Simulation summary

Within LAK, the neutral nitrogen vacancy (VN) (next to 1 Ta and 5 W) in TaW₃N₄ [C2] (24-atom cell, from the pure elements) (remark: doubtful: it includes the strain energy of another functional's geometry) is found to have a defect formation energy of 0.2 eV.